Computed values

At the PET-OMat-S (machine-learned potential) level, a Va_Si^0 center (next to 3 Mo, 5 Si and 2 W) in Mo2 Si8 V1 W1 (I-4m2) (24-atom cell, from the pure elements) shows an E_form of 2.72 eV.
At the PET-OMat-S (machine-learned potential) level, a v_Ge^0 center in C3 Ge1 (P-4m2) (32-atom cell, C-rich) shows an E_form of 5.12 eV.
According to MACE-MPA-0 (machine-learned potential), a v_Cu^0 center in Ba2 Cl1 Cu1 O2 (R-3m) (24-atom cell, from the pure elements) has an E_form of 1.01 eV.
According to MACE-MPA-0+D3(BJ) (machine-learned potential), a neutral Ag interstitial in AgSbBr4 (P2/m) (24-atom cell, from the pure elements) has an E_form of 0.68 eV.
At the DFT-PBE level, a neutral Li interstitial in MnO (R-3m) (28-atom cell, O-rich) (remark: doubtful: it includes the strain energy of another functional's geometry) shows an E_form of 2.72 eV.
At the DFT-PBE level, a v_Al^0 center (site 1 of 2) in Al2 Ga3 In1 Sb6 (P3m1) (36-atom cell, from the pure elements) (remark: doubtful: it includes the strain energy of another functional's geometry) shows an E_form of 1.81 eV.
At the SevenNet-0 (machine-learned potential) level, an O_i^0 center in O4 Ru1 Ti1 (P-421m) (24-atom cell, from the pure elements) (remark: doubtful) shows an E_form of 1.34 eV.
According to DFT-PBEsol, a Sn_In^0 center in Ag5 In1 Sb1 Sn1 (Pmm2) (32-atom cell, from the pure elements) has an E_form of 0.22 eV.